r²SCAN + Landauer transport run on H solute occupying an interstitial site at a Σ75 (3 4̄ 0)/(2 1̄1 10) asymmetric boundary in bcc Mo, θ = 52.2°, MLIP stability rank 3/210 (rank 1 most stable), solute coverage 0.67 atoms/nm² (remark: this method missed its lab check on pure metals' clean boundaries) finished: excess specific resistance relative to the clean boundary = 0.006 fΩ m², area-specific resistance = 0.950 fΩ m², mean electron reflection probability for incidence from the (3 4̄ 0) grain = 53.2 %, mean electron reflection probability for incidence from the (2 1̄1 10) grain = 52.4 %, area-normalised Landauer conductance, G/A = 0.5558 ×10¹⁵ S/m²